Calculated properties

formula & symmetry & theory & total magnetic moment per atom [μB per atom] \\
\hline
ZnAl2As2Te & Cmc21 & DFT (r2SCAN) & 0.0 \\